Computed values

Q: What does LAK on r2SCAN geometries give for an O atom (neighbours Ga at 1.83 Å (which has 4 O), Ga at 1.91 Å (4 O), Zn at 1.99 Å (4 O); 2.49 Å from the defect) at interstitial H (charge -1; as H on metal; nearest metals Ga at 1.6 Å, Ga at 2.3 Å, Ga at 2.8 Å, Ga at 2.9 Å and Zn at 3.0 Å) in amorphous GaZnO_x (Ga/Zn = 5/1) (remark: such values missed their lab check; a learned potential made the glass; usually not the lowest form at this charge)?
A: The ¹⁷O quadrupole coupling C_Q (eQV_zz/h) is 5.71 MHz and the electric-field-gradient (EFG) asymmetry η is 0.76.

Task: estimate the LAK on r2SCAN geometries result for an O atom (bonded to 3 Zn; to 4 Zn without the defect; 3.34 Å from the defect) at an O vacancy with one H 3.4 Å away (charge -1; as H on metal; the missing O was bonded to 1 Ga and 2 Zn; the metals nearest to the vacant site are Zn at 1.6 Å, Zn at 1.7 Å, Zn at 2.1 Å, Zn at 2.2 Å and Zn at 3.3 Å) in amorphous phase of In-Ga-Zn-O with 1:1:4 cation stoichiometry (remark: such values missed their lab check; a learned potential made the glass; it may ionize in a larger cell; metals trap two of the electrons, and in HSE06 such forms are almost never as stable as charge +1; includes a lasting rearrangement of the glass).
Answer: ¹⁷O quadrupole coupling C_Q (eQV_zz/h) 3.97 MHz

Q: What does DFT (r2SCAN) give for an O atom (bonded to 2 Ga and 1 Zn; 3.85 Å from the defect) at interstitial H (charge +1; as a hydroxyl; nearest metals Ga at 2.3 Å, Zn at 2.4 Å, Ga at 2.5 Å, Ga at 2.5 Å and Zn at 2.6 Å) in amorphous GaZnO_x (Ga/Zn = 2/1) (remark: such values missed their lab check; a learned potential made the glass)?
A: The ¹⁷O quadrupole coupling C_Q (eQV_zz/h) is 5.88 MHz and the electric-field-gradient (EFG) asymmetry η is 0.39.

Q: What does LAK on r2SCAN geometries give for an O atom (bonded to 1 In and 2 Zn; 2.46 Å from the defect) at an O vacancy (charge 0; the missing O was bonded to 1 In and 3 Zn; nearest metals In at 1.5 Å, Zn at 1.9 Å, Zn at 2.2 Å, Zn at 2.9 Å and Zn at 3.3 Å) in amorphous In-Zn oxide (In:Zn = 1:1) (remark: such values missed their lab check; a learned potential made the glass; the sign means little, as η is near 1)?
A: The ¹⁷O quadrupole coupling C_Q (eQV_zz/h) is -3.95 MHz.

Task: estimate the DFT (r2SCAN) result for an O atom (bonded to 3 In and 1 Zn at 1.90 to 2.36 Å) in amorphous phase of In-Ga-Zn-O with 5:1:3 cation stoichiometry (defect-free, melt-quenched sample 6) (remark: such values missed their lab check; a learned potential made the glass).
Answer: ¹⁷O quadrupole coupling C_Q (eQV_zz/h) -2.40 MHz and electric-field-gradient (EFG) asymmetry η 0.70

Q: What does DFT (r2SCAN) give for an O atom (bonded to 2 In and 2 Ga; 3.05 Å from the defect) at an O vacancy (charge 0; the missing O was bonded to 1 In, 2 Ga and 1 Zn; nearest metals In at 1.6 Å, Ga at 1.6 Å, Ga at 2.7 Å, Zn at 3.1 Å and Ga at 3.2 Å) in amorphous In-Ga-Zn oxide (In:Ga:Zn = 3:2:1) (remark: such values missed their lab check; a learned potential made the glass; the structure isn't a minimum in HSE06)?
A: The ¹⁷O quadrupole coupling C_Q (eQV_zz/h) is 2.80 MHz and the electric-field-gradient (EFG) asymmetry η is 0.61.

Task: estimate the LAK on r2SCAN geometries result for an O atom (bonded to 2 Ga and 1 Zn; 2.57 Å from the defect) at an O vacancy holding one H (charge +1; as H on metal; the missing O was bonded to 1 Ga and 3 Zn; nearest metals Zn at 1.7 Å, Zn at 2.1 Å, Ga at 2.7 Å, Zn at 2.7 Å and Ga at 3.5 Å) in amorphous phase of In-Ga-Zn-O with 1:3:6 cation stoichiometry (remark: such values missed their lab check; a learned potential made the glass).
Answer: ¹⁷O quadrupole coupling C_Q (eQV_zz/h) 5.45 MHz

Task: estimate the HSE06 on r2SCAN geometries result for an O atom (bonded to 4 In; to 3 In without the defect; 3.04 Å from the defect) at an O vacancy (charge 0; the missing O was bonded to 3 In; nearest metals In at 1.5 Å, In at 2.2 Å, In at 2.6 Å, In at 3.5 Å and Zn at 3.5 Å) in amorphous phase of In-Ga-Zn-O with 5:1:6 cation stoichiometry (remark: such values missed their lab check; a learned potential made the glass; includes a lasting rearrangement of the glass).
Answer: ¹⁷O quadrupole coupling C_Q (eQV_zz/h) -3.15 MHz

Task: estimate the HSE06 on r2SCAN geometries result for an O atom (bonded to 2 In, 1 Ga and 1 Zn at 1.86 to 2.19 Å) in amorphous phase of In-Ga-Zn-O with 4:1:1 cation stoichiometry (defect-free, melt-quenched sample 7) (remark: such values missed their lab check; a learned potential made the glass).
Answer: ¹⁷O quadrupole coupling C_Q (eQV_zz/h) 2.92 MHz

Task: estimate the HSE06 on r2SCAN geometries result for an O atom (bonded to 1 In and 2 Ga at 1.81 to 2.18 Å) in amorphous In-Ga-Zn oxide (In:Ga:Zn = 1:2:1) (defect-free, quenched sample 6) (remark: such values missed their lab check; a learned potential made the glass).
Answer: ¹⁷O quadrupole coupling C_Q (eQV_zz/h) 5.02 MHz

Q: What does DFT (r2SCAN) give for an O atom (bonded to 2 In and 1 Ga; 2.18 Å from the defect) at an O vacancy with two H 3.5 and 4.1 Å away (charge 0; as two H on metals; the missing O was bonded to 1 In and 2 Ga; the metals nearest to the vacant site are Ga at 2.0 Å, In at 2.0 Å, Ga at 2.3 Å, In at 3.0 Å and In at 3.5 Å) in amorphous InGaO_x (In/Ga = 1/2) (remark: such values missed their lab check; a learned potential made the glass)?
A: The ¹⁷O quadrupole coupling C_Q (eQV_zz/h) is 5.64 MHz and the electric-field-gradient (EFG) asymmetry η is 0.55.

Task: estimate the LAK on r2SCAN geometries result for an O atom (of a hydroxyl; neighbours Zn at 2.01 Å (which has 5 O), Ga at 2.16 Å (5 O), In at 2.31 Å (5 O); H at 0.967 Å; 0.97 Å from the defect) at interstitial H (charge -1; as a hydroxyl; nearest metals Zn at 2.4 Å, In at 2.5 Å, In at 2.5 Å, Ga at 2.7 Å and Ga at 2.7 Å) in amorphous phase of In-Ga-Zn-O with 2:3:1 cation stoichiometry (remark: such values missed their lab check; a learned potential made the glass; metals trap two of the electrons, and in HSE06 such forms are almost never as stable as charge +1).
Answer: ¹⁷O quadrupole coupling C_Q (eQV_zz/h) -7.10 MHz and electric-field-gradient (EFG) asymmetry η 0.24